CdHgSe2 (No. 8) (biaxial ε_∥ = -0.75%, (001) plane) was studied in Stillinger-Weber (force field), where its lowest optical-branch frequency at the BZ center (negative for an imaginary mode) equals 53.12 cm^-1. MnNi2Al (No. 225) was studied in vdW-DF2 (remark: without LO-TO splitting), where its highest phonon wavenumber at q = 0 (without LO–TO splitting) equals 275 cm^-1. Within r²SCAN, AgCuAl2S4 (No. 82) is found to have a crystal density of 3.718 g/cm3, a mean nearest-neighbour distance of 2.303 Å, an a of 5.487 Å, a lattice parameter c of 10.49 Å and a ⟨d_NN⟩ (Al site, 4-fold coordination) of 2.265 Å. Within r²SCAN, HfZr3CN3 (No. 221) is found to have a Poisson's ratio from the Hill-averaged bulk and shear moduli of 0.233, a longitudinal sound velocity v_l (polycrystalline) of 7.536 km/s, an aggregate shear-wave velocity V_S of 4.447 km/s and a Debye temperature from elastic constants of 638.0 K. In3AlP2As2 (No. 160) was studied in r²SCAN, where its a equals 4.170 Å, its lattice parameter c equals 40.91 Å, its crystal density equals 4.717 g/cm3 and its mean nearest-neighbour distance equals 2.523 Å. Ba2SrSi6 (No. 148) was studied in LDA, where its N(E) within ~0.4 eV of E_F equals 0.317 states/eV per atom, its Hill shear modulus equals 41.42 GPa, its Hill-averaged Young's modulus equals 101.4 GPa, its ω_max(Γ) of the simulation cell equals 421.8 cm^-1, its E_mix (ref. BaSi2 and SrSi2, both P-3m1) equals 6.249 meV atom⁻¹ and its Poisson's ratio from the Hill-averaged bulk and shear moduli equals 0.224. BaCuSnGe2 (No. 107) was studied in r²SCAN, where its volume per atom equals 23.2 Å^3/atom. Within PBEsol, EuInAlGe2 (No. 156) is found to have a lowest optical-branch frequency at the BZ center (negative for an imaginary mode) of 69.93 cm^-1.